Computed values

the reaction of TiF3(OSi(OH)3) with H2O2 in water to yield TiF3(OOH) and Si(OH)4 (1 M in pure H2O, no dissociation, no explicit solvent waters) was studied in r2SCAN-D4/SMD//B3LYP-D4 (remark: checked against only a few measurements), where its Gibbs energy of reaction at 25 °C equals -10.5 kJ/mol.
Within optB88-vdW//rev-vdW-DF2, atomic F adsorbate on Al-terminated Al3Ti(110) with a preadsorbed F density of 15.0 per nm² (surface cell area 1.4 nm²) (remark: the same calculation in rev-vdW-DF2 missed its lab check on clean surfaces; the surface itself rearranges; the layer rearranges into a higher form than its reference, and a lower one may exist; an adsorbed state may be short-lived; the layer has a lower arrangement that the search missed; may include a further rebuilding of the surface) is found to have an adsorption energy (negative if bound) of -5.32 eV and a change in adsorption energy from the clean surface (positive if weaker) of 0.08 eV.
Within r2SCAN with semicore states, a Zn atom (bonded to 5 O at 2.01 to 2.44 Å) in amorphous In-Ga-Zn oxide (In:Ga:Zn = 10:1:1) (defect-free, quenched sample 6) (remark: such values missed their lab check; a learned potential made the glass) is found to have a quadrupole coupling C_Q of ⁶⁷Zn of -16.2 MHz.
InAs (F-43m) (in shear on (001) along [110], other stresses relaxed) was studied in DFT (r2SCAN), where its volume change (at 1.4% shear strain) equals 0.0 %, its volume change (at 3.5% shear strain) equals 0.0 %, its volume change (at 7% shear strain) equals 0.0 %, its volume change (at 10.5% shear strain) equals -0.1 %, its volume change (at 14% shear strain) equals -0.1 % and its volume change (at 17.5% shear strain) equals -0.2 %.